Simulation summary

crystal	system	method	remark	result
Br-doped InGaZnO4 (R3m, 6.25% of O sites substituted, 3.1×10²¹ cm⁻³)	layered crystal, Ga and Zn never sharing a layer, neutral dopant supercell, 3m site bonded to 1 Ga and 3 Zn, cell not relaxed after doping (undoped r2SCAN lattice), no spin-orbit	TASK on r²SCAN geometries	the same calculation in HSE06 missed its lab check; the structure may be peculiar to so small a cell	c-axis optical effective mass of the undoped host at the same electron density in the rigid-band approximation 1.07 m_0; optical effective mass normal to c of the undoped host at the same electron density in the rigid-band approximation 0.549 m_0
tantalum-doped GeO2 in the rutile (P42/mnm) structure (Ta on 2.08% of Ge sites, 7.5×10²⁰ Ta atoms per cm³)	periodic dopants in the neutral charge state, lattice vectors of the r2SCAN-relaxed undoped host, spin-orbit effects omitted	LAK on r²SCAN geometries	the same calculation in HSE06 missed its lab check; dopant states pin the Fermi level, so the carrier count is an estimate	c-axis optical effective mass of the undoped host at the same electron density in the rigid-band approximation 0.250 m_0; optical effective mass normal to c of the undoped host at the same electron density in the rigid-band approximation 0.316 m_0
InAlP2:Se (space group P-4m2) with Se substituting 3.12% of P, [Se_P] = 6.8×10²⁰ cm⁻³	periodically doped ordered alloy, neutral impurities, r2SCAN cell parameters from before doping, excluding SOC	LAK on r²SCAN geometries	the same calculation in HSE06 missed its lab check	c-axis optical effective mass of the undoped host at the same electron density in the rigid-band approximation 0.363 m_0; optical effective mass normal to c of the undoped host at the same electron density in the rigid-band approximation 0.534 m_0
fluorine-doped GeO2 in the rutile (P42/mnm) structure (F on 1.04% of O sites, 7.5×10²⁰ F atoms per cm³)	periodic dopants in the neutral charge state, lattice vectors of the r2SCAN-relaxed undoped host, spin-orbit effects omitted	r²SCAN	the same calculation in HSE06 missed its lab check	c-axis optical effective mass of the undoped host at the same electron density in the rigid-band approximation 0.357 m_0; optical effective mass normal to c of the undoped host at the same electron density in the rigid-band approximation 0.447 m_0
Si3Ge in the P-4m2 structure with 0.521% substitution of Si by Ga (1.9×10²⁰ cm⁻³)	ordered alloy host, neutral dopants in a periodic supercell, site with 2 Si and 2 Ge neighbors, lattice fixed at undoped r2SCAN values, C_2v site, without spin-orbit coupling	TASK on r²SCAN geometries	the same calculation in HSE06 missed its lab check; another form is close in energy, and other methods may prefer it	rigid-band optical effective mass of the undoped host along the c axis at the same hole density 0.283 m_0; m*_opt ⊥ c (rigid-band model of the undoped host at the same hole density) 0.288 m_0